compound  symmetry  case  theory  remark  result
Ca12Al14O33  I-4  electrons  HSE06+SOC  -  thermoelectric power (TEP) at 900 K with doping of 1e+18 per cubic centimetre -554 μV K⁻¹; thermoelectric power (TEP) at 900 K with doping of 1e+19 per cubic centimetre -357 μV K⁻¹; thermoelectric power (TEP) at 900 K with doping of 1e+20 per cubic centimetre -172 μV K⁻¹
orthorhombic HfCaO3  Pnma  hole carriers  HSE06+SOC  -  thermoelectric power (TEP) at 900 K with doping of 1e+18 per cubic centimetre 816 μV K⁻¹; thermoelectric power (TEP) at 900 K with doping of 1e+19 per cubic centimetre 618 μV K⁻¹; thermoelectric power (TEP) at 900 K with doping of 1e+20 per cubic centimetre 421 μV K⁻¹; thermoelectric power (TEP) at 900 K with doping of 1e+21 per cubic centimetre 234 μV K⁻¹
cubic Rh3PrC  Pm-3m  hole carriers  hybrid DFT (HSE06)  -  thermoelectric power (TEP) at 900 K with doping of 1e+18 per cubic centimetre -7 μV K⁻¹; thermoelectric power (TEP) at 900 K with doping of 1e+19 per cubic centimetre -7 μV K⁻¹; thermoelectric power (TEP) at 900 K with doping of 1e+20 per cubic centimetre -6 μV K⁻¹; thermoelectric power (TEP) at 900 K with doping of 1e+21 per cubic centimetre 10 μV K⁻¹
orthorhombic Y2SrS4  Cmcm  hole carriers  r2SCAN+SOC  -  thermoelectric power (TEP) at 900 K with doping of 1e+18 per cubic centimetre 720 μV K⁻¹; thermoelectric power (TEP) at 900 K with doping of 1e+19 per cubic centimetre 522 μV K⁻¹; thermoelectric power (TEP) at 900 K with doping of 1e+20 per cubic centimetre 328 μV K⁻¹; thermoelectric power (TEP) at 900 K with doping of 1e+21 per cubic centimetre 160 μV K⁻¹
trigonal Sn3As2S6  P-3  n-type carriers  r2SCAN+SOC  The undoped crystal's own electrons and holes change the coefficient by 10 μV/K or more up to 10¹⁹ per cm³ at 600 K and up to 10¹⁹ at 900 K, and the second set's often at heavier doping and lower temperature too. Those values, of which some even have their sign reversed, hang on the gap, and on giving electrons and holes the same relaxation time. r2SCAN usually makes a gap too narrow. HSE06 gives these bands a gap of 0.76 eV  thermoelectric power (TEP) at 900 K with doping of 1e+18 per cubic centimetre 51 μV K⁻¹; thermoelectric power (TEP) at 900 K with doping of 1e+19 per cubic centimetre -206 μV K⁻¹; thermoelectric power (TEP) at 900 K with doping of 1e+20 per cubic centimetre -367 μV K⁻¹; thermoelectric power (TEP) at 900 K with doping of 1e+21 per cubic centimetre -181 μV K⁻¹
Zn2SnSiAs4  I-4  holes  r2SCAN+SOC  The undoped crystal's own electrons and holes change the coefficient by 10 μV/K or more up to 10¹⁸ per cm³ at 900 K, and the second set's often at heavier doping and lower temperature too. Those values hang on the gap, and on giving electrons and holes the same relaxation time. r2SCAN usually makes a gap too narrow. HSE06 gives these bands a gap of 1.31 eV  thermoelectric power (TEP) at 900 K with doping of 1e+18 per cubic centimetre 609 μV K⁻¹; thermoelectric power (TEP) at 900 K with doping of 1e+19 per cubic centimetre 456 μV K⁻¹; thermoelectric power (TEP) at 900 K with doping of 1e+20 per cubic centimetre 268 μV K⁻¹; thermoelectric power (TEP) at 900 K with doping of 1e+21 per cubic centimetre 118 μV K⁻¹
MgO2  Pa-3  electrons  r2SCAN+SOC  -  thermoelectric power (TEP) at 900 K with doping of 1e+18 per cubic centimetre -897 μV K⁻¹; thermoelectric power (TEP) at 900 K with doping of 1e+19 per cubic centimetre -699 μV K⁻¹; thermoelectric power (TEP) at 900 K with doping of 1e+20 per cubic centimetre -500 μV K⁻¹; thermoelectric power (TEP) at 900 K with doping of 1e+21 per cubic centimetre -301 μV K⁻¹
tetragonal K2NaN3H6  P42/m  n-type carriers  HSE06+SOC  -  thermoelectric power (TEP) at 900 K with doping of 1e+18 per cubic centimetre -545 μV K⁻¹; thermoelectric power (TEP) at 900 K with doping of 1e+19 per cubic centimetre -348 μV K⁻¹; thermoelectric power (TEP) at 900 K with doping of 1e+20 per cubic centimetre -165 μV K⁻¹